Simulation summary

Rb2K5O2Br3 (I4/mmm) was studied in diffusion Monte Carlo on cohesion (with LDA's fixed nodes), where its atomisation energy per atom calculated with diffusion QMC equals 2.91 eV per atom.